When LuScCu2O2Te2 (P4mm) is calculated with SevenNet-l3i5 (machine-learned potential) (remark: without LO-TO splitting), the maximum zone-center phonon frequency (no LO-TO splitting) is 480 1/cm. When the cobalt palladium platinum nitride CoPdPt<sub>2</sub>N (#123) (cell parameters taken from CoPdNi<sub>2</sub>N) is calculated with HSE06 (remark: without LO-TO splitting), the maximum zone-center phonon frequency (no LO-TO splitting) is 722 1/cm. When the cerium iridium silicide CeIrSi<sub>3</sub> (#107) (cell parameters taken from LuIrSi<sub>3</sub>) is calculated with PBEsol (remark: without LO-TO splitting), the maximum zone-center phonon frequency (no LO-TO splitting) is 435 1/cm. When Cu2GaBTe4 (I-4) (-1% uniaxial strain along [100]) is calculated with rev-vdW-DF2, the computed lowest direct bandgap is 0.520 eV. When Ga2SeSTe (Cc) is calculated with r2SCAN+D3(BJ)-ATM, the mean electronic dielectric constant ε<sub>∞</sub> is 6.073 and the directionally averaged long-wavelength refractive index is 2.464. We ran PBEsol on the hafnium tungsten titanium carbide HfWTi<sub>2</sub>C<sub>4</sub> (#160) and found that its lowest zone-centre optic mode frequency (negative when imaginary) is 94.02 1/cm. When Zn<sub>3</sub>S<sub>2</sub>Te (#44) is calculated with PBEsol (remark: without LO-TO splitting), the maximum zone-center phonon frequency (no LO-TO splitting) is 316 1/cm. When the W-Ru-Cu compound W<sub>2</sub>RuCu (#65) (cell parameters taken from W<sub>2</sub>RuPt) is calculated with PBEsol, the λ<sub>ep</sub> is 0.511 and the mean free path of electrons at 300 K is 6.205 nm. We ran HSE06 on the lithium cobalt tin sulfide Li<sub>2</sub>CoSnS<sub>4</sub> (#121) and found that its magnetic moment is 0.38 μB/atom. We ran HSE06 on NiTa<sub>2</sub>S<sub>2</sub>O<sub>4</sub> (#8) and found that its formation energy is -1.91 eV atom⁻¹. When Ca2InSn (P4/mmm) is calculated with PET-OMat-S (machine-learned potential), the C44 is 28.48 GPa, the Poisson's ratio (Voigt–Reuss–Hill average) is 0.180, the longitudinal sound velocity v<sub>l</sub> (polycrystalline) is 3.953 km s⁻¹, the S-wave velocity of the polycrystalline material is 2.469 km s⁻¹ and the Debye temperature derived from elastic moduli is 265.6 K. When L12 Pt<sub>3</sub>Cd is calculated with AM05, the lowest zone-centre optic mode frequency (negative when imaginary) is 117.5 1/cm. We ran r2SCAN on spinel CdIn<sub>2</sub>O<sub>4</sub> and found that its lattice parameter a is 9.201 Å, its ρ is 6.925 g/cc, its average nearest-neighbor distance is 2.188 Å and its average distance between In and its 6 nearest neighbours is 2.186 Å. In the lab, CdIn2O4 (Fd-3m) shows a = 9.167 Å (spinel) and a density of 6.92 g/cm³ (spinel, powder). We ran PBEsol on the titanium tantalum tungsten nitride TiTa<sub>2</sub>W<sub>3</sub>N<sub>6</sub> (#156) and found that its C33 is 747.2 GPa, its C44 is 166.3 GPa, its Poisson's ratio (Voigt–Reuss–Hill average) is 0.263, its longitudinal sound velocity v<sub>l</sub> (polycrystalline) is 6.705 km s⁻¹, its S-wave velocity of the polycrystalline material is 3.804 km s⁻¹ and its Debye temperature derived from elastic moduli is 581.6 K. When MgAgCu2 (I4/mmm) is calculated with r2SCAN, the formation energy is -0.01 eV atom⁻¹. We ran r2SCAN on hexagonal close-packed Al (remark: without LO-TO splitting) and found that its maximum zone-center phonon frequency (no LO-TO splitting) is 338 1/cm. We ran r2SCAN on the lanthanum indium fluoride LaInF<sub>6</sub> (#225) ((001)-plane biaxial strain: +2%) and found that its static ε<sub>r</sub> is 6.1. We ran HSE12s on Sn<sub>3</sub>Ge<sub>2</sub>C (#119) (-1% strain applied along the [001] axis) and found that its density of electronic states g(E) within roughly 0.2 eV on either side of the Fermi level is 0.047 states/eV per atom, its strain energy E<sub>s</sub> is 0.621 meV/atom and its uniaxial normal stress (compression negative) is -0.883 GPa. We ran PBEsol on Ca<sub>2</sub>SnGeS<sub>4</sub> (#10) (cell parameters taken from Ca<sub>2</sub>SnGeSe<sub>4</sub>) (remark: without LO-TO splitting) and found that its maximum zone-center phonon frequency (no LO-TO splitting) is 229 1/cm. We ran PET-OMat-S (machine-learned potential) on Ti<sub>2</sub>Pt<sub>2</sub>GeSi (#160) (remark: without LO-TO splitting) and found that its maximum zone-center phonon frequency (no LO-TO splitting) is 331 1/cm. We ran PBEsol on the La-Ni-Ga compound LaNiGa (#129) and found that its ρ is 7.736 g/cc, its average nearest-neighbor distance is 2.559 Å, its lattice parameter a is 4.288 Å, its cell parameter along the c axis is 6.241 Å and its average distance from the Ga site to its 4 nearest neighbors is 2.447 Å. We ran r2SCAN+SOC on TiRu4Al3 (I4/mmm) and found that its formation energy is -0.79 eV atom⁻¹. We ran PBEsol on Mg2HfS3O (Cm) and found that its bulk modulus K is 28 GPa. When the copper indium antimonide Cu<sub>3</sub>InSb (#187) is calculated with r2SCAN+rVV10, the average volume per atom is 17.1 A^3/atom.